{"formula": "Sr2CaBi2", "sg": "Ibam", "xc": "r²SCAN+rVV10", "theoretical minimum direct energy gap [eV]": 1.13, "theoretical Eg^SOC [eV]": 0.59}